Simulation summary

At the DFT-r2SCAN level, an O atom (neighbours Ga at 1.81 Å (which has 4 O), Zn at 1.86 Å (2 O), Zn at 1.96 Å (4 O); 5.73 Å from the defect) at an O vacancy holding one H (charge 0; as H on metal; the missing O was bonded to 1 Ga and 2 Zn; nearest metals Ga at 1.8 Å, Zn at 1.9 Å, Zn at 2.1 Å, Zn at 3.0 Å and Ga at 3.4 Å) in amorphous gallium zinc oxide with an atomic Ga:Zn ratio of 1:2 (remark: not checked against measurements; a learned potential made the glass; this form is never the stable one in HSE06) shows an isotropic component of the ¹⁷O hyperfine tensor of -40.2 MHz, a principal ¹⁷O HFCC (smallest in magnitude) of -30.0 MHz, an intermediate-magnitude principal value of the ¹⁷O hyperfine tensor of -30.5 MHz and an oxygen-17 principal hyperfine parameter A of largest magnitude of -60.3 MHz.